DFT results

| Formula | Symmetry | System | Theory | Result |
|---|---|---|---|---|
| AcBr2I | #63 | uniaxially strained by +3% along [010], zero transverse strain | GGA-PBEsol | lowest optical-branch frequency at the BZ center (negative for an imaginary mode) 39.69 cm^-1; one-third of the trace of the high-frequency dielectric tensor 4.798; direction-averaged n(0) 2.190 |
| Al2Ni | #164 | - | GGA-PBEsol | DOS near E_F (about ±0.2 eV) 0.399 states/eV per atom; average band velocity magnitude at E_F 6.325 10⁵ m/s; Drude plasma energy ħω_p averaged over directions 6.331 eV; ω_p (basal plane) 6.322 eV; intraband plasma frequency ω_p (E ∥ c) 6.347 eV; ρ_0λ averaged over transport directions 9.585 10⁻¹⁶ Ω m² |
| Ag2Y3La | #123 | - | MACE-MPA-0 (machine-learned potential) | atomic volume 28 A^3/atom |
| Sn7STe6 | #166 | - | GGA-PBEsol | atomic volume 30 A^3/atom |